First-principles data

According to r2SCAN+rVV10, rhombohedral FeTiO2 (R-3m, no. 166) has a mean Li half-cell voltage on discharge to 0.05 V of 0.59 V, a specific capacity for lithium down to 0.05 V of 790 mAh/g and a ΔV/V (Li half-cell, discharged to 0.05 V) of 87 %. At the r2SCANh level, BeWN2 (P63mc) shows a calculated smallest valence-to-conduction band separation at the same k-point of 2.02 eV, a calculated electronic band gap Eg with SOC included of 1.79 eV, a density of 10.42 g/cm³ and an E_compound − E_competing phases of -101 meV/atom. According to r2SCANh, rhombohedral Zn3Al2S6 (R3, no. 146) has a magnetic moment of 0.00 μB per atom. According to PBEsol, trigonal EuZnIO6 (P312, no. 149) has a f-electron excitation energy to the unoccupied bands in the Hubbard-I approximation of 7.9 eV.